| Crystal | Case | Method | Remark | Site-averaged O 1s binding energy shift ΔE_B without final-state effects for the 7 atoms with a first coordination shell of 2 In and 2 Zn, relative to the overall O average [eV] | O 1s XPS binding energy shift from the all-O average (initial-state approximation, mean of the 3 sites coordinated to 3 In) [eV] | Site-averaged O 1s binding energy shift ΔE_B without final-state effects for the 3 atoms with a first coordination shell of 3 In and 1 Ga, relative to the overall O average [eV] | Site-averaged O 1s binding energy shift ΔE_B without final-state effects for the 3 atoms with a first coordination shell of 3 In and 1 Zn, relative to the overall O average [eV] | Site-averaged O 1s binding energy shift ΔE_B without final-state effects for the 9 atoms with a first coordination shell of 1 In and 2 Ga, relative to the overall O average [eV] | Site-averaged initial-state O 1s core-electron binding energy (CEBE) shift in the 1 In + 2 Ga + 1 Zn coordination environment (5 sites, zero at the mean of all O) [eV] |
|---|---|---|---|---|---|---|---|---|---|
| a-InGaZnO4 cooled at a rate of 270 × 10¹² K/s | 96 O atoms, quenched, defect-free, sample ID 5 | DFT (r2SCAN) | not checked against measurements; a learned potential made the glass | -0.12 | -0.28 | 0.34 | -0.01 | 0.06 | 0.39 |